Calculated properties

Crystal & Space group & Case & Theory & Calculated Eg [eV] \\
\hline
PtPdZn4 & #12 & (1 0 0) surface, film 4.1 angstroms in thickness & HSE06 & 0.00 \\
Y6In3O2 & I4/mmm & - & PBEsol & 0.00 \\
SrPtIn & - & (001) film, about 14 Å thick (on the ordered crystal's own axes), with Ni for the outermost Pt & HSE06 & 0.00 \\
Sr3Ca5Ni2S12 & R32 & - & B1WC & 1.24 \\
Hf2Zr4AgAu & #123 & - & r2SCAN & 0.00 \\
Pt2ZnGe2 & - & thin film exposing the (11-20) face, thickness ≈ 9 Å, indices referred to the ordered cell, Pd substituted for the outermost Pt & HISS & 0.00 \\
Sc2Hf3N4 & P-3m1 & (10-11) surface, 10.8 Å film & HSE06 & 0.00 \\
CaTaIr & #129 & (1 0 1) surface, film 15.0 angstroms in thickness & r2SCAN & 0.00 \\